DFT results

Crystal; Symmetry; System; Method; S (600 K, doping 1e+18 cm⁻³) [μV K⁻¹]; S (600 K, doping 1e+19 cm⁻³) [μV K⁻¹]; S (600 K, doping 1e+20 cm⁻³) [μV K⁻¹]; S (600 K, doping 1e+21 cm⁻³) [μV K⁻¹]
BiGaSe3; Ama2; n-type carriers; r2SCAN with spin–orbit coupling; -539; -346; -188; -74